crystal  space group  case  functional  m_e* [m₀]
ordered AlAs0.25Sb0.75  #121  biaxially strained by +2.4% in the (001) plane, cell otherwise fixed  PBE+D3(BJ)  0.10
ordered In0.625Ga0.375Te0.375Se0.625  #8  -3% strain along the [010] axis, no transverse cell relaxation  PBE+D3(BJ)  0.07